DFT results

## β-Si3N4(0001) with 6.0 NH2 and 6.0 NH per nm², reaction N-H* + SiHMe(OEt)2 → N-SiHMe(OEt)* + EtOH (first ligand exchange), 1.50 nm² cell
r2SCAN+rVV10 results
final-state Si–N bond length (new bond): 1.70 Å